{"compound": "SnPTe₃", "space_group": "R-3", "method": "PBEsol+D3", "density of states within about 0.2 eV of the Fermi level [states/eV per atom]": 0.145}
{"compound": "SrMgAg₅", "space_group": "I-4m2", "system": "under biaxial strain of -0.5% in the (001) plane", "method": "PBEsol", "density of states within about 0.2 eV of the Fermi level [states/eV per atom]": 0.398, "energy relative to the unstrained cell [meV/atom]": 0.425, "mean in-plane stress, positive in tension [GPa]": -0.691}
{"compound": "Cu8Ge", "space_group": "I4/mmm", "method": "PBEsol", "density of states within about 0.2 eV of the Fermi level [states/eV per atom]": 0.268}
{"compound": "Ba₂CuO₂F₂", "space_group": "I4/mmm", "system": "4 GPa", "method": "TM", "density of states within about 0.2 eV of the Fermi level [states/eV per atom]": 0.105}